First-principles data

compound	case	functional	remark	result
α-cristobalite SiO2(101) with a single-silanol density of 4.9 nm⁻²	band of the skeletal bend at CH bonded to two C and Hf (mixed with the bend of CH bonded to two C and Hf; skeletal bend at Hf bonded to five C and three O; the higher in wavenumber of 2 such; 2 modes per cell) at the reacting site after the step O-Hf(C5H5)(NMe2)(OH)* + H2O → O-Hf(C5H5)(OH)2* + HNMe2 (earlier: HfCp(NMe2)3 binds at O-H and loses NMe2 as HNMe2, then H2O replaces the grafted group's NMe2 with OH, releasing HNMe2), 1.6 nm² surface cell	r²SCAN+rVV10	not checked against measurements; the product may have lower forms	infrared intensity (per cell, field normal to the surface) 0.0 km/mol
Si(110) surface with all other sites capped by H	band of the twist of SiH2 bonded to Cl and Ge (one mode per cell) at the reacting site after the step SiH2Cl2(g) → SiH2Cl* + Cl* (at two bonded surface atoms (bare Si and bare Ge)), 1.3 nm² surface cell	r²SCAN+rVV10	not checked against measurements; the product may have lower forms	infrared intensity (per cell, field normal to the surface) 1.7 km/mol
(0001) face of beta-Si3N4 carrying 6.0 NH2 sites and 6.0 NH sites per nm²	band of the N-H stretch of weakly hydrogen-bonded NH bonded to two Si (2 modes per cell) at the reacting site before the step N-H* + SiCl4 → N-SiCl3* + HCl, 1.5 nm² surface cell	PBEsol	not checked against measurements; rough, from few k-points	infrared intensity (per cell, summed over both in-plane directions) 850 km/mol
Mo(110) with no preadsorbed species	band of the bend of CH bonded to two C and two Mo (mixed with the bend of CH bonded to two C and Mo; C-C stretch of CH bonded to two C and two Mo; the 6th highest in wavenumber of 7 such; 2 modes per cell) at the reacting site after the step RuCp2 → Ru(C5H5)* + C5H5*, 1.1 nm² surface cell	r²SCAN+rVV10	not checked against measurements; the product may have lower forms	infrared intensity (per cell, field normal to the surface) 0.2 km/mol
a-InGaZnO4 with 6.9 surface OH sites per nm²	band of the skeletal bend at SiH2 bonded to N and O (mixed with the skeletal bend at N bonded to two C and Si; N-Si stretch of SiH2 bonded to N and O; one mode per cell) at the reacting site before the step O-H* + O-SiH2(NEt2)* → (O)2SiH2* + HNEt2 (earlier: SiH2(NEt2)2 binds at O-H and loses NEt2 as HNEt2), 1.2 nm² surface cell	rev-vdW-DF2	not checked against measurements; one small patch, and a learned potential made the glass	infrared intensity (per cell, field normal to the surface) 0.3 km/mol
Ru(0001) with no preadsorbed species	band of the antisymmetric W-F stretch of F bonded to Ru and W (the lower in wavenumber of 2 such; one mode per cell) at the reacting site before the step WF5* → WF4* + F* (earlier: WF6 dissociates at its bond to F), 1.0 nm² surface cell	r²SCAN+rVV10	not checked against measurements	infrared intensity (per cell, field normal to the surface) 0.1 km/mol
hydroxylated α-Al2O3(0001) surface with 15.3 bridging OH groups per nm²	band of the bend of OH bonded to two Al (the highest in wavenumber of 3 such; 3 modes per cell) at the reacting site before the step O-H* + Si(nPr)Cl3 → O-Si(nPr)Cl2* + HCl, 1.4 nm² surface cell	PBEsol	not checked against measurements	infrared intensity (per cell, field normal to the surface) 26 km/mol
uncovered MgO(100)	band of the O-Si stretch of Si bonded to three C and O (one mode per cell) at the reacting site after the step SiMe3(NMe2) → SiMe3* + NMe2*, 1.4 nm² surface cell	rev-vdW-DF2	not checked against measurements; the product may have lower forms	infrared intensity (per cell, field normal to the surface) 43 km/mol
hydroxylated (-111) face of monoclinic-phase HfO2 with singly coordinated OH at 2.3 nm⁻² and bridging OH at 2.3 nm⁻²	band of the C-H stretch of CH2 bonded to Al and C (the lower in wavenumber of 2 such; one mode per cell) at the reacting site after the step O-H* + AlEt3 → O-AlEt2* + C2H6, 1.3 nm² surface cell	rev-vdW-DF2	not checked against measurements; the product may have lower forms	infrared intensity (per cell, field normal to the surface) 17 km/mol
zinc-blende ZnS(110), with one H2S for each top Zn, a third of them split into SH and H	band of the antisymmetric deformation of CH3 bonded to Si (6 modes per cell) at the reacting site after the step S-H* + SiMe3(NMe2) → S-SiMe3* + HNMe2, 1.2 nm² cell	PBEsol	not checked against measurements; the product may have lower forms; rough, from few k-points	infrared intensity (per cell, summed over both in-plane directions) 25 km/mol
bare Ir(111)	band of the bend of CH bonded to two C, Ir and Ru (the 2nd highest in wavenumber of 3 such; one mode per cell) at the reacting site after the step Ru(EtCp)2 → C14H17Ru* + H* (Ru(EtCp)2 dissociates at a C-H bond of an ethyl's CH3), 1.0 nm² cell	PBEsol	not checked against measurements; the product may have lower forms	infrared intensity (per cell, field normal to the surface) 0.0 km/mol
Ge(110) surface with all other sites capped by H	band of the Ge-H stretch of GeH bonded to three Ge (one mode per cell) beside the reacting site before the step SiH2Cl2(g) → SiHCl2* + H* (at two bonded surface atoms (bare Ge and bare Ge)), 1.4 nm² surface cell	rev-vdW-DF2	not checked against measurements	infrared intensity (per cell, field normal to the surface) 15 km/mol
hydroxylated monoclinic ZrO2(001), with 7.5 bridging OH per nm²	band of the O-H stretch of OH bonded to two Zr (4 modes per cell) at the reacting site before the step O-H* + HfCl4 → O-HfCl3* + HCl, 1.1 nm² cell	PBEsol	not checked against measurements	infrared intensity (per cell, field normal to the surface) 40 km/mol
Rh(111) with no preadsorbed species	band of the in-plane vibration of H bonded to three Rh (the lower in wavenumber of 2 such; one mode per cell) at the reacting site before the step SiH3* → SiH2* + H* (earlier: SiH4 dissociates at its bond to H), 1.0 nm² surface cell	rev-vdW-DF2	not checked against measurements; two H had left the Si atom beforehand, which the equation doesn't show	infrared intensity (per cell, field normal to the surface) 0.0 km/mol
Al(111) with no preadsorbed species	band of the rock of CH3 bonded to N (the highest in wavenumber of 4 such; one mode per cell) at the reacting site after the step SiMe3(NMe2) → SiMe3* + NMe2*, 1.1 nm² surface cell	PBEsol	not checked against measurements; the product may have lower forms	infrared intensity (per cell, field normal to the surface) 2.7 km/mol
TiN(111), with a full layer of NH in the places of the next N	band of the skeletal bend at Mo bonded to Cl, N and two O (one mode per cell) at the reacting site after the step N-H* + MoO2Cl2 → N-MoO2Cl* + HCl, 0.9 nm² cell	r²SCAN+rVV10	not checked against measurements; an idealized termination; the product may have lower forms	infrared intensity (per cell, field normal to the surface) 1.3 km/mol